Simulation summary

Q: What does rev-vdW-DF2 give for HCOOH adsorbed on Ru(0001) precovered with 1.3 (EtCp) per nm² (1.59 nm² cell)?
A: The Bader net charge Q_ads is -0.12 e, the change in surface work function after adsorption is -0.27 eV and the ω_max of the adsorbate (harmonic) is 2978 cm-1.

Q: What does r2SCAN+rVV10 give for AlCl3/Rh(111), clean surface (coverage 1.01 per nm², intact) (remark: at best metastable, as a reacted form is lower in r2SCAN+rVV10)?
A: The sum of the net atomic Bader charges over the adsorbate is 0.20 e and the Φ(with adsorbate) − Φ(without adsorbate) is 0.46 eV.

Q: What does rev-vdW-DF2 give for CH2CHCHC(ads) on CoSi(100) with Co/Si termination?
A: The Bader net charge Q_ads is -1.55 e, the work function shift on adsorption at 1 adsorbate per 1.17 nm² is -0.36 eV and the ω_max of the adsorbate (harmonic) is 3115 cm-1.

Q: What does r2SCAN+rVV10 give for PH3 adsorbed on bare α-Al2O3(0001) (coverage 0.73 per nm², intact)?
A: The sum of the net atomic Bader charges over the adsorbate is 0.04 e and the ΔE_vac on adsorption is -0.75 eV.

Task: estimate the rev-vdW-DF2 result for atomic C adsorbed on Al-terminated θ-CuAl2(001) precovered with 10.9 O per nm² (1.46 nm² cell) (remark: the surface itself rearranges; the layer rearranges into a higher form than its reference, and a lower one may exist; the layer has a lower arrangement that the search missed; may include a further rebuilding of the surface).
Answer: Bader net charge Q_ads -2.49 e, change in surface work function after adsorption -0.11 eV and ω_max of the adsorbate (harmonic) 788 cm-1

Q: What does r2SCAN+rVV10 give for SiHMe3 adsorbed on Ge(100)-(2×1), with one Cl on each dimer atom (coverage 0.78 per nm², intact)?
A: The sum of the net atomic Bader charges over the adsorbate is 0.00 e and the ΔE_vac on adsorption is 0.14 eV.

Task: estimate the r2SCAN+rVV10 result for HfCp(NMe2)3 adsorbed on amorphous SiO2 with 4.1 F per nm² (coverage 0.69 per nm², intact) (remark: one small patch, and a learned potential made the glass; the surface is metastable, as it has a lower form).
Answer: sum of the net atomic Bader charges over the adsorbate 0.08 e and ΔE_vac on adsorption -0.97 eV

Q: What does rev-vdW-DF2 give for Ir(hfac) adsorbed on Ir(111) (hfac: hexafluoroacetylacetonate)?
A: The Bader net charge Q_ads is -0.06 e, the work function shift on adsorption at 1 adsorbate per 1.61 nm² is -0.27 eV and the ω_max of the adsorbate (harmonic) is 3159 cm-1.

Task: estimate the r2SCAN+rVV10 result for MoCl5 on OH/H-terminated Si(100)-(2×1), one of each per dimer, with the OH groups all on one side of the dimer row (coverage 0.85 per nm², intact) (remark: the gap nearly closes, so it's sensitive to the cell and method).
Answer: sum of the net atomic Bader charges over the adsorbate -0.34 e, ΔE_vac on adsorption 1.06 eV and absolute net spin population of the adsorbate from Hirshfeld analysis 1.22 Bohr magnetons

Task: estimate the rev-vdW-DF2 result for NiCp adsorbed on Al/Ni-terminated NiAl(110) precovered with 2.1 I per nm² (0.94 nm² cell).
Answer: Bader net charge Q_ads -0.61 e, change in surface work function after adsorption -0.19 eV and ω_max of the adsorbate (harmonic) 3152 cm-1

Q: What does r2SCAN+rVV10 give for (1,5-cyclooctadiene)dimethylplatinum adsorbed on bare Cu(111) (coverage 1.14 per nm², intact)?
A: The sum of the net atomic Bader charges over the adsorbate is -0.06 e and the Φ(with adsorbate) − Φ(without adsorbate) is -1.58 eV.

Q: What does rev-vdW-DF2 give for CH3CH2CHC(ads) on CoSi2(110) with Co/Si termination?
A: The Bader net charge Q_ads is -1.24 e, the work function shift on adsorption at 1 adsorbate per 1.21 nm² is -0.47 eV and the ω_max of the adsorbate (harmonic) is 3014 cm-1.

Task: estimate the rev-vdW-DF2 result for NH2 adsorbed on Mo(110) with an O precoverage of 10.7 nm⁻² (1.12 nm² cell) (remark: the layer has a lower arrangement that the search missed).
Answer: Bader net charge Q_ads -0.37 e, change in surface work function after adsorption -0.24 eV and ω_max of the adsorbate (harmonic) 3389 cm-1

Q: What does rev-vdW-DF2 give for SiCl2I on a C54 TiSi2(131) surface terminated by both Si and Ti atoms (indexed with a < b < c)?
A: The Bader net charge Q_ads is -0.78 e, the work function shift on adsorption at 1 adsorbate per 1.11 nm² is 0.47 eV and the ω_max of the adsorbate (harmonic) is 491 cm-1.

Q: What does r2SCAN+rVV10 give for Zr(NEtMe)4 adsorbed on bare β-Ga2O3(010) (coverage 0.49 per nm², intact) (remark: partly dissociated, with a bond stretched by over 18%; the surface is metastable, as it has a lower form; a bond of the surface opens)?
A: The sum of the net atomic Bader charges over the adsorbate is 0.43 e and the ΔE_vac on adsorption is -1.28 eV.

Q: What does rev-vdW-DF2 give for Sc(CH3CH(CH2)CH3)Cp2 adsorbed on Al/Sc-terminated Al3Sc(111) (remark: a pose with a barely broken bond is lower; some starts fell apart, so it may be short-lived)?
A: The Bader net charge Q_ads is -0.45 e, the work function shift on adsorption at 1 adsorbate per 2.03 nm² is -0.72 eV and the ω_max of the adsorbate (harmonic) is 3151 cm-1.

Q: What does r2SCAN+rVV10 give for iPrOH adsorbed on bare Ti(0001) (coverage 0.84 per nm², intact) (remark: the slab's magnetism is unchecked; the slab's magnetism is probably much exaggerated; at best metastable, as a reacted form is lower in r2SCAN+rVV10; some Bader basins are ill defined)?
A: The sum of the net atomic Bader charges over the adsorbate is -0.14 e.

Task: estimate the rev-vdW-DF2 result for CH2OH adsorbed on Si-terminated MnP-type RhSi(011) (axes b < a < c).
Answer: Bader net charge Q_ads -0.62 e, work function shift on adsorption at 1 adsorbate per 1.58 nm² 0.21 eV and ω_max of the adsorbate (harmonic) 3509 cm-1

Task: estimate the rev-vdW-DF2 result for adsorbed Al(CH3)3Cl on Al-terminated Al3Ta(110).
Answer: Bader net charge Q_ads -0.90 e, work function shift on adsorption at 1 adsorbate per 1.4 nm² 0.64 eV and ω_max of the adsorbate (harmonic) 3009 cm-1

Task: estimate the rev-vdW-DF2 result for Mo((CH3)3CN)2(CH3NCH2)(N(CH3)2) adsorbed on Mo/N-terminated β-Mo2N(001) (remark: the program warned about an electronic state).
Answer: Bader net charge Q_ads -1.69 e, work function shift on adsorption at 1 adsorbate per 1.62 nm² -0.86 eV and ω_max of the adsorbate (harmonic) 3180 cm-1

Task: estimate the r2SCAN+rVV10 result for HCl adsorbed on 4H-SiC(000-1), with one H on each top C atom (coverage 1.02 per nm², intact).
Answer: sum of the net atomic Bader charges over the adsorbate -0.02 e and ΔE_vac on adsorption 0.44 eV

Q: What does rev-vdW-DF2 give for Me-amd adsorbed on Ni(111) (Me-amd: N,N'-dimethylacetamidinate)?
A: The Bader net charge Q_ads is -0.38 e, the work function shift on adsorption at 1 adsorbate per 0.85 nm² is -1.66 eV and the ω_max of the adsorbate (harmonic) is 3076 cm-1.

Q: What does r2SCAN+rVV10 give for B2H6 on β-Si3N4(0001) with surface coverages of 6.0 NH2/nm² and 6.0 NH/nm² (coverage 0.67 per nm², intact)?
A: The sum of the net atomic Bader charges over the adsorbate is -0.02 e and the ΔE_vac on adsorption is 0.12 eV.

Q: What does rev-vdW-DF2 give for P2 adsorbed on Ni/Si-terminated NiSi(111)?
A: The Bader net charge Q_ads is -1.27 e, the work function shift on adsorption at 1 adsorbate per 1.16 nm² is 0.17 eV and the ω_max of the adsorbate (harmonic) is 369 cm-1.

Task: estimate the r2SCAN+rVV10 result for Ti(NMe2)4 adsorbed on hydroxylated hexagonal La2O3(0001), with 10.0 OH per nm² (coverage 0.83 per nm², intact) (remark: one of several forms of this termination; the surface is metastable, as it has a lower form).
Answer: sum of the net atomic Bader charges over the adsorbate -0.04 e and ΔE_vac on adsorption 0.32 eV

Task: estimate the r2SCAN+rVV10 result for SF6 adsorbed on the clean AlN(10-10) surface (coverage 1.08 per nm², intact) (remark: at best metastable, as a reacted form is lower in r2SCAN+rVV10).
Answer: sum of the net atomic Bader charges over the adsorbate -0.07 e and ΔE_vac on adsorption -0.67 eV

Task: estimate the r2SCAN+rVV10 result for CH3CH2SH on clean Pd(111) (coverage 0.95 per nm², intact).
Answer: sum of the net atomic Bader charges over the adsorbate 0.18 e and Φ(with adsorbate) − Φ(without adsorbate) -1.12 eV

Q: What does rev-vdW-DF2 give for an Al(C2H5)I adsorbate on γ-phase TiAl(110) with Al termination (remark: some starts fell apart, so it may be short-lived)?
A: The Bader net charge Q_ads is -0.57 e, the work function shift on adsorption at 1 adsorbate per 1.37 nm² is 0.19 eV and the ω_max of the adsorbate (harmonic) is 2982 cm-1.

Q: What does rev-vdW-DF2 give for Ti(N(CH3)2)2Cp(NH) adsorbed on N/Ti-terminated TiN(100) (remark: some starts fell apart, so it may be short-lived)?
A: The Bader net charge Q_ads is -0.97 e, the work function shift on adsorption at 1 adsorbate per 1.34 nm² is 0.37 eV and the ω_max of the adsorbate (harmonic) is 3393 cm-1.

Task: estimate the rev-vdW-DF2 result for NH2NH adsorbed on W(110).
Answer: Bader net charge Q_ads -0.51 e, work function shift on adsorption at 1 adsorbate per 1.14 nm² -0.83 eV and ω_max of the adsorbate (harmonic) 3338 cm-1

Task: estimate the rev-vdW-DF2 result for CCC adsorbed on Si-terminated ZrSi2(021) (axes c < a < b).
Answer: Bader net charge Q_ads -2.38 e, work function shift on adsorption at 1 adsorbate per 0.92 nm² 0.06 eV and ω_max of the adsorbate (harmonic) 1777 cm-1

Task: estimate the r2SCAN+rVV10 result for the OH/m-HfO2(-111) adsorption system, fluorinated surface with 18.3 fluorine atoms/nm² (coverage 0.76 per nm², intact) (remark: the surface is metastable, as it has a lower form; a bond of the surface opens).
Answer: sum of the net atomic Bader charges over the adsorbate -0.64 e, ΔE_vac on adsorption -0.28 eV and absolute net spin population of the adsorbate from Hirshfeld analysis 0.01 Bohr magnetons